formula & case & theory & remark & ΔE$_B$(Al 2p3/2) relative to the substrate line [eV] \\
\hline
bare α-Al$_2$O$_3$ (0001) substrate & surface Al atom (bonded to 3 O and H; 0.2 Å above the adsorbate-free surface's top heavy atom) beside reacted SiHMe3 (split into C2H7Si (on Al and O) and CH3 (on Al)), adsorption density 0.73 nm⁻² & HSE06 ΔSCF on r2SCAN+rVV10 geometries & its lab check passed, but had no case like this; other products may be lower & 0.12 \\
clean (110) surface of RuAl & surface Al atom (bonded to 6 Ru and 3 Al, and to Cl of the adsorbate; level with the adsorbate-free surface's top heavy atom) beside reacted ClF3 (split into Cl (on Al and Ru), F (on Al and Ru) and 2 × F (on Al)), adsorption density 1.00 nm⁻² & PBEsol ΔSCF on r2SCAN+rVV10 geometries & its lab check passed, but had no case like this; other products may be lower & 0.64 \\
AlN(0001) surface with three F atoms per four surface Al atoms & surface Al atom (bonded to 3 N, and to Cl of the adsorbate; 1.7 Å below the adsorbate-free surface's top heavy atom) beside reacted AlMe2Cl (split into C2H6Al (on Al and F) and Cl (on Al)), adsorption density 1.00 nm⁻² & PBEsol ΔSCF on r2SCAN+rVV10 geometries & its lab check passed, but had no case like this; the slab has an unscreened polarization field; the slab's own field lowers the top's lines by roughly 0.55 eV against the substrate's; other products may be lower & -0.13 \\